Calculated properties

| Compound | Space group | System | Method | Remark | E_surf [J m-2] |
|---|---|---|---|---|---|
| Mg2TeO5 | No. 15 | (20-1) facet | r²SCAN | - | 1.4 |
| ScHf3Zr2 | No. 189 | (30-32) facet | r²SCAN | - | 2.0 |
| NbVCo | No. 38 | (011) facet | r²SCAN | - | 2.7 |
| HfVMo | Imma | (100) surface | r²SCAN | - | 2.7 |
| cubic Laves phase ZrCo2 | - | (110) facet | r²SCAN | - | 2.4 |
| ordered Mg0.75Cd0.25O | No. 31 | (120) facet | r²SCAN+rVV10 | - | 1.5 |
| ordered Ta0.5Nb0.5CuAl | No. 38 | (110) facet | r²SCAN | - | 2.3 |
| AgCu2AsS4 | I-42m | (112) surface | r²SCAN | may be polar | 0.4 |